| Formula | Symmetry | Case | Method | Remark | Minimum site-exchange energy of two unlike atoms [eV] |
|---|---|---|---|---|---|
| triclinic CaAsP$_{2}$ | P$\bar{1}$, No. 2 | elements: metals | r²SCAN | - | 2.11 |
| orthorhombic Rb$_{2}$Zn$_{5}$As$_{4}$ | Cmcm, No. 63 | - | r²SCAN | - | 2.42 |
| ordered inverse spinel Mn$_{2}$TiO$_{4}$ | - | - | r²SCAN+U | - | 0.63 |
| Fe3Ni8 | C2/m | - | r²SCAN | - | 0.15 |
| orthorhombic MnFeP | - | - | r²SCAN | - | 0.69 |
| Fe6SnSi | P4/mmm | - | r²SCAN | - | 0.19 |
| orthorhombic ZnSiN$_{2}$ | - | - | r²SCAN | - | 2.95 |
| Y2CuSe | Cmcm | - | r²SCAN | another defect is cheaper | 3.47 |
| monoclinic AgZnInSe$_{3}$ | Cm, No. 8 | - | r²SCAN+rVV10 | - | 0.14 |
| rhombohedral Mn$_{3}$Fe$_{3}$Si$_{2}$ | R3m, No. 160 | - | r²SCAN | - | 0.00 |
| cubic Mg$_{2}$Sn | - | - | r²SCAN | - | 3.30 |
| monoclinic BaBi$_{2}$ | P2$_{1}$/m, No. 11 | - | r²SCAN+rVV10 | - | 2.30 |
| orthorhombic CdGaSbTe | Pmn2$_{1}$, No. 31 | elements: metals | r²SCAN+rVV10 | - | 0.62 |
| antiperovskite Mn3ZnN | Pm-3m | - | r²SCAN | - | 1.53 |
| rhombohedral Co$_{3}$Ge$_{2}$ | R$\bar{3}$m, No. 166 | - | r²SCAN | - | 1.83 |
| Sc3Cu3Sb4 | I-43d | elements: metals | r²SCAN | another defect is cheaper | 3.60 |